Q: What does r2SCAN+rVV10 give for Zr<sub>2</sub>Al<sub>3</sub>C<sub>3</sub>Bi<sub>2</sub> (space group P6<sub>3</sub>/mmc, no. 194)?
A: The formation energy from the elements is -0.40 eV atom⁻¹.

Task: estimate the r2SCAN meta-GGA result for ZrNbSi (space group P4/nmm, no. 129).
Answer: formation energy from the elements -0.80 eV atom⁻¹

Q: What does r2SCAN meta-GGA give for KLaO<sub>2</sub> (space group P6<sub>3</sub>/mmc, no. 194)?
A: The formation energy from the elements is -2.87 eV atom⁻¹.

Q: What does r2SCAN meta-GGA give for Ti<sub>6</sub>O (space group P-31c, no. 163)?
A: The formation energy from the elements is -0.89 eV atom⁻¹.

Task: estimate the r2SCAN meta-GGA result for Ni4CuGa3 (space group Im-3m).
Answer: formation energy from the elements -0.30 eV atom⁻¹

Task: estimate the r2SCAN+rVV10 result for hexagonal CsTa8Si8N20 (space group P-6m2, no. 187).
Answer: formation energy from the elements -1.32 eV atom⁻¹

Task: estimate the r2SCANh result for Ca<sub>2</sub>ZnMn<sub>2</sub>(CN<sub>2</sub>)<sub>5</sub> (space group C2/m, no. 12).
Answer: formation energy from the elements -0.56 eV atom⁻¹

Q: What does HSE06 hybrid DFT give for Cu3TaTeS3 (space group R3m)?
A: The formation energy from the elements is -0.67 eV atom⁻¹.

Q: What does HSE06+D3 give for InPSe2S2 (space group P1)?
A: The formation energy from the elements is -0.39 eV atom⁻¹.

Task: estimate the r2SCAN+rVV10 result for PbTe<sub>15</sub>S<sub>7</sub>O<sub>52</sub>(SO<sub>4</sub>) (space group P1, no. 1) (ISPIN = 1).
Answer: formation energy from the elements -1.26 eV atom⁻¹

Q: What does r2SCAN+rVV10 give for SnSe<sub>2</sub> (space group C2/m, no. 12)?
A: The formation energy from the elements is -0.35 eV atom⁻¹.
Measurements on SnSe2 (P-3m1) find a formation enthalpy of -124.7 kJ/mol (298 K).

Task: estimate the r2SCAN+U result for Sr<sub>7</sub>Cu<sub>16</sub>MnO<sub>24</sub> (space group P1, no. 1).
Answer: formation energy from the elements -1.51 eV atom⁻¹

Task: estimate the r2SCAN meta-GGA result for NaMgScMoO<sub>6</sub> (space group C2, no. 5).
Answer: formation energy from the elements -2.63 eV atom⁻¹

Q: What does r2SCAN meta-GGA give for Zr<sub>5</sub>C<sub>4</sub>N (space group R-3m, no. 166)?
A: The formation energy from the elements is -1.22 eV atom⁻¹.

Q: What does r2SCAN meta-GGA give for NaTcO<sub>3</sub> (space group P2<sub>1</sub>/m, no. 11)?
A: The formation energy from the elements is -1.75 eV atom⁻¹.

Task: estimate the r2SCAN meta-GGA result for Ba4Eu4Zn3PtO15 (space group P63mc).
Answer: formation energy from the elements -2.50 eV atom⁻¹